First-principles data

At the optB88-vdW level, AgBiO3 in R-3 (remark: doubtful) shows an average DOS within approximately ±0.2 eV of the Fermi level of 0.364 states/eV per atom. At the PBEsol level, rhombohedral AuCuO2 in R-3m (fixed CuScO2 cell) shows an average DOS within approximately ±0.2 eV of the Fermi level of 0.760 states/eV per atom and an average Fermi velocity of 2.320 10⁵ m/s.